Simulation summary

PdPtAgZn (I4/mmm) by r2SCAN+SOC → formation energy -0.34 eV atom⁻¹
HfV4CN4 (R3m) by DFT-PBEsol → formation energy -1.18 eV atom⁻¹
BaPrAlO4 (I4mm) by SCAN+rVV10 → formation energy -3.45 eV atom⁻¹
tungsten phosphide (Fm-3m) by DFT (r2SCAN) → formation energy 0.43 eV atom⁻¹
WPt4 (I4/m) by OFR2 (remark: doubtful: it includes the strain energy of another functional's geometry) → formation energy -0.27 eV atom⁻¹
Pt8Li (I4/mmm) by r2SCAN+rVV10 → formation energy -0.19 eV atom⁻¹
AuPF6 (C2/c) by SevenNet-0 (machine-learned potential) (remark: doubtful: it relaxed to a cell whose proportions differ from the given one's by over 8%) → formation energy -1.97 eV atom⁻¹
Pb2CdO2I2 (C2/m) by r2SCAN+rVV10 → formation energy -1.22 eV atom⁻¹
Mn4FeNi3 (Pmmm) by vdW-DF2 (remark: doubtful: it includes the strain energy of another functional's geometry) → formation energy 0.09 eV atom⁻¹
Ti5Ni4Pt (P4/mmm) by DFT (r2SCAN) → formation energy -0.45 eV atom⁻¹
ScPt5Sb (P4/mmm) by PBEsol+SOC → formation energy -0.70 eV atom⁻¹
MnAlB (C2/m) by hybrid DFT (HSE06) → formation energy 0.25 eV atom⁻¹
YPd2Zn3 (P6/mmm) by vdW-DF-cx → formation energy -0.66 eV atom⁻¹
LuHgSn2 (P4/nmm) by PET-OMAD-S (machine-learned potential) → formation energy -0.45 eV atom⁻¹
In2GaP3 (Immm) by PET-MAD-S 1.6 (machine-learned potential) → formation energy -0.05 eV atom⁻¹
Ir3Si (Fm-3m) by MACE-MPA-0 (machine-learned potential) → formation energy 0.19 eV atom⁻¹ [measured: Ir3Si (I4/mcm): formation enthalpy = -36.7 kcal/mol (298 K)]